Co2Al9 (P21/c), (001) surface, ending in Co over 2 Al by DFT (r2SCAN) => electron work function 4.39 eV
4H-Ge, neutral vacancy (V_Ge), site 4e at 0 0 0.09, Ge-rich by DFT (r2SCAN) => defect formation energy without geometry optimisation 2.85 eV, ΔM_tot 0.0 μ_B
(010) triclinic Sn2P2O7 surface, half a layer of O termination above Sn by DFT (r2SCAN) => occupied surface-state level above the bulk VBM 0.22 eV, mean tensile surface stress (τ11 + τ22)/2 0.7 N/m
(101) BaHo2PdO5 surface (P4/mbm), Ho termination above O, from the bulk band edges by DFT (r2SCAN) (remark: 4f levels left out) => electron affinity 1.76 eV
Li3BO3 (P21/c), Zn on Li's site, site 4e at 0.22 0.02 0.89 by r²SCAN with HSE06 band edges => zero-phonon line for hole capture in charge state -1 4.99 eV, reorganisation energy λ for hole capture by a centre of charge -1 1.57 eV, average phonon energy for hole capture in charge state -1 78 meV, lower bound to the Huang-Rhys S factor for hole capture at a centre in charge state -1 20.2, classical NMP hole-capture barrier (initial charge state -1) 1.85 eV, luminescence band maximum for radiative capture of a hole by the defect with charge -1 3.42 eV
(100) ordered Ge0.4375Si0.5625 surface (Pm), Ge3Si termination above GeSi3, from the bulk band edges by DFT (r2SCAN) => ionization energy 4.88 eV
(101) HoNi2B2C surface (I4/mmm), half a layer of Ho termination above Ni by DFT (r2SCAN) => γ_surf 2.21 J/m^2
Ca2MgAs2 (Cmc2_1), lithium incorporated on the magnesium sublattice (Li_Mg), in the growth that favours it most by r²SCAN+rVV10 with HSE06 band edges => E_f(q = 0, EF = E_VBM) 1.08 eV, E_f(q = -1, EF = E_VBM) 1.12 eV
rock-salt SrSe (Fm-3m), Br on Se's site, in the growth that favours it most by r²SCAN+rVV10 with HSE06 band edges (remark: further charges may be stable) => formation energy for EF in the middle of the band gap -1.34 eV
LiBO2 (I-42d), silicon incorporated on the boron sublattice (Si_B), in the growth that favours it most by r²SCAN with HSE06 band edges => E_f(q = +1, EF = E_VBM) -3.42 eV, E_f(q = 0, EF = E_VBM) 3.88 eV, E_f(q = -1, EF = E_VBM) 11.21 eV, E_f(q = -2, EF = E_VBM) 20.14 eV, E_f(q = -3, EF = E_VBM) 29.48 eV
(110) GdMg3 surface (Fm-3m), GdMg3 termination above GdMg3 by DFT (r2SCAN) => magnetization integrated within the sphere around each topmost Gd atom 7.60 μ_B
(10-1) cryolite-type Na3GaF6 surface, F termination above F by DFT (r2SCAN) => occupied surface-state level above the bulk VBM 0.33 eV, depth of empty surface states below the conduction band minimum 0.22 eV, mean tensile surface stress (τ11 + τ22)/2 0.1 N/m
AgZn2AlSe4 (I-42m), hydrogen interstitial defect (H_i) by r²SCAN with HSE06 band edges => zero-phonon line for electron capture in charge state 0 1.11 eV, dFC (electron capture, initial charge state 0) 1.02 eV, mean phonon energy ħω for electron capture at q = 0 63 meV, classical barrier for electron capture by multiphonon emission at a center of charge 0 0.00 eV
(010) PbTiO3 surface (P2/c), Pb termination above 2 O and Ti, from the bulk band edges by DFT (r2SCAN) => ionization energy 5.27 eV [experiment: PbTiO3 (P4mm): ionisation energy = 6.9 eV (valence band maximum relative to vacuum)]
AgZn2GaO4 (I-42m), Ni on Zn's site by r²SCAN with HSE06 band edges (remark: further charges may be stable) => unpaired electron number in the q = +1 state 3, unpaired electron number in the q = 0 state 2
Cu2HgGeTe2Se2 (C2), Cu vacancy, in the growth that favours it most by r²SCAN+rVV10 with HSE06 band edges => E_f(q = 0, EF = E_VBM) 0.33 eV, E_f(q = -1, EF = E_VBM) 0.39 eV
Cd4Al6MoO16 (I-43m), hydrogen interstitial defect (H_i) by r²SCAN with HSE06 band edges => unpaired electron number in the q = +1 state 0.00, unpaired electron number in the q = 0 state 1, unpaired electron number in the q = -1 state 0.00
(012) Cs2AgCl3 surface (Pnma), Cs termination above AgCl2, Cs and Cl, from the bulk band edges by hybrid DFT (HSE06) => electron affinity 1.61 eV
ZrSnS3 (Pnma), indium incorporated on the tin sublattice (In_Sn) by r²SCAN+rVV10 with HSE06 band edges => unpaired electron number in the q = +1 state 0.00, unpaired electron number in the q = 0 state 1, unpaired electron number in the q = -1 state 0.00
Tl3Cu3Ta2S8 (C2), tantalum-site vacancy (V_Ta) by hybrid DFT (HSE06) => ε(-3/-5) − Ev 2.24 eV, Ec − ε(-3/-5) 0.38 eV
L12 Ni3Pt (Pm-3m), dilute-limit Pd incorporation by DFT (r2SCAN) (remark: it replaces Pt; with a chemical potential of -0.36 eV for the replaced atom) => enthalpy of solution from the pure element 0.03 eV
ordered Hf0.75Ti0.25O2 (I-42m), niobium incorporated on the hafnium sublattice (Nb_Hf), site 4d at 0 0.5 0.25 by r²SCAN with HSE06 band edges (remark: further charges may be stable) => average phonon energy for hole capture in charge state 0 79 meV
C22H24O16Pr2 (P-1) by r²SCAN+rVV10 => geometric thickness of one layer (without vdW radii) 12.35 angstrom, basal spacing of the crystal 9.28 angstrom, minimum interlayer atom–atom distance 1.65 angstrom
(110) cubic perovskite SrNbO3 surface, half a layer of O termination above SrNbO by DFT (r2SCAN) => γ_surf 1.49 J/m^2